{"compound": "M-phase (P21/c) HfO₂ (110) film with 8 layers of metal ions and vacuum on both sides", "system": "1 HF adsorbed on each surface per 38 Å² cell", "method": "one-shot HSE06 on r2SCAN+rVV10 orbitals and geometries", "remark": "not checked against measurements", "surface formation energy (mean of both faces, relative to the crystal and free HF at 0 K) [J m-2]": 0.49, "E − E_ref (ref.: bulk monoclinic P21/c with isolated HF at 0 K) [meV per cation]": 143.7, "integral adsorption energy per HF, starting from the uncovered film (negative for exothermic uptake) [eV]": -2.433}
{"compound": "a free-standing (001) film of 8 cation layers cut from polar orthorhombic (Pca21) ZrO2", "system": "polar axis c, with 1 × (F⁻ added on the positive face and O replaced by F on the negative face) per 27 Å² cell", "method": "r2SCAN+rVV10", "remark": "not checked against measurements", "surface formation energy (mean of both faces, relative to the crystal and free HF and H2O at 0 K) [J m-2]": 1.20, "relative energy ΔE with the bulk m-phase (P21/c) and isolated HF and H₂O at 0 K as reference states [meV per cation]": 284.0, "energy of the parent bulk crystal relative to the bulk monoclinic (P21/c) phase [meV per cation]": 34.8, "vacuum level difference between the polar faces (positive minus negative) [eV]": -0.94}